Calculated properties

Within r2SCAN+rVV10, TiMnIr<sub>4</sub>Al<sub>2</sub> [#123] is found to have a maximum local moment m<sub>max</sub> of 3.85 Bohr magnetons, a volume magnetization μ<sub>0M</sub> of 0.53 T, a magnitude of the spin polarisation of the Fermi-level density of states of 99 % and an energy change from FM to the most stable non-FM ordering of 48 meV per magnetic atom. LiMgPdSb [#216] was studied in DFT (r2SCAN), where its magnetization M equals 0.00 Bohr magnetons per atom. Within r2SCAN+rVV10, TlAs [P21/c] is found to have a bulk elastic modulus of 27 GPa. full-Heusler Co<sub>2</sub>ZrGa [#225] was studied in DFT-PBE, where its formation energy from the elements equals -0.44 eV per atom. Within r2SCAN+rVV10, K<sub>2</sub>Mn<sub>3</sub>SnAs<sub>4</sub> [#8] is found to have a density ρ of 4.47 g/cm^3, an energy above the lowest-energy combination of other phases of 31 meV/atom and an E<sub>coh</sub> of 3.32 eV per atom. Ag<sub>3</sub>CrO<sub>4</sub>Cl [#129] was studied in DFT (r2SCAN), where its magnetization M equals 0.00 Bohr magnetons per atom. MgRh<sub>2</sub>As [#225] was studied in r2SCAN+rVV10, where its maximum local moment m<sub>max</sub> equals 0.47 Bohr magnetons, its volume magnetization μ<sub>0M</sub> equals 0.20 T, its magnitude of the spin polarisation of the Fermi-level density of states equals 60 % and its energy change from FM to the most stable non-FM ordering equals 28.2 meV per magnetic atom. Within r2SCAN+U+rVV10, Na<sub>2</sub>CrCl<sub>4</sub> [#15] is found to have a density ρ of 2.32 g/cm^3 and an energy above the lowest-energy combination of other phases of 52 meV/atom. Within DFT (r2SCAN), UPtGa [P-62m] is found to have a formation energy from the elements of -0.85 eV per atom. Within DFT (r2SCAN), alpha-Cu<sub>2</sub>As<sub>2</sub>O<sub>7</sub> is found to have an average voltage vs. Li down to 1.5 V of 3.24 V, a specific capacity Q for Li at potentials ≥ 1.5 V of 362 mAh/g, a relative volume change upon reaction with lithium down to 1.5 V of 26 % and a proportion of total capacity available from complete Cu reduction of 76 %. Within DFT (r2SCAN), NiSiN<sub>2</sub> [#24] is found to have an atomic volume of 9.9 Å3/atom. Mn<sub>2</sub>CrBr<sub>6</sub> [#58] was studied in r2SCAN+U+rVV10, where its maximum local moment m<sub>max</sub> equals 4.50 Bohr magnetons, its volume magnetization μ<sub>0M</sub> equals 0.00 T and its energy change from FM to the most stable non-FM ordering equals -20 meV per magnetic atom. Within DFT (r2SCAN), Gd<sub>3</sub>Rh<sub>2</sub>In<sub>4</sub> [#189] is found to have a G of 26 GPa and an E-modulus of 72 GPa. Pb2CoTaO6 [#225] was studied in DFT (r2SCAN), where its magnetization M equals 0.00 Bohr magnetons per atom. Within DFT (r2SCAN), Ba3MnGe [P4/nmm] is found to have an atomic volume of 44.9 Å3/atom. Within DFT (r2SCAN), ThRu<sub>4</sub>B<sub>4</sub> [#86] (spin-unpolarized) is found to have an atomic volume of 12.6 Å3/atom. Li<sub>3</sub>Sr<sub>2</sub>NbN<sub>4</sub> [#15] was studied in DFT (r2SCAN), where its atomic volume equals 14.2 Å3/atom. Li<sub>2</sub>SrCa<sub>2</sub>O<sub>4</sub> [#166] was studied in DFT (r2SCAN), where its formation energy from the elements equals -2.72 eV per atom. CeRh<sub>2</sub>In [#225] was studied in DFT-PBE, where its density ρ equals 9.95 g/cm^3, its E<sub>coh</sub> equals 5.15 eV per atom and its density of states at the Fermi level equals 1.83 per eV per atom. Within DFT (r2SCAN), Mn<sub>7</sub>CoGa<sub>2</sub> [#31] is found to have a maximum local moment m<sub>max</sub> of 3.79 Bohr magnetons, a volume magnetization μ<sub>0M</sub> of 0.00 T, a magnitude of the spin polarisation of the Fermi-level density of states of 0.0 % and an energy change from FM to the most stable non-FM ordering of -112 meV per magnetic atom. Within DFT (r2SCAN), TiV<sub>6</sub>Os [#200] is found to have a magnetization M of 0.00 Bohr magnetons per atom. Within r2SCAN+rVV10, ThOF2 [P63/mmc] is found to have a density ρ of 9.22 g/cm^3, an energy above the lowest-energy combination of other phases of -30 meV/atom and an E<sub>coh</sub> of 7.15 eV per atom. Measurements on ThOF2 (phase not stated) find a density of 9.1 g/cm³. Within DFT (r2SCAN), Cr<sub>4</sub>Se<sub>3</sub>S [#3] is found to have a formation energy from the elements of -0.72 eV per atom. Within DFT (r2SCAN), YZrAs4 [P21/m] is found to have a magnetization M of 0.00 Bohr magnetons per atom.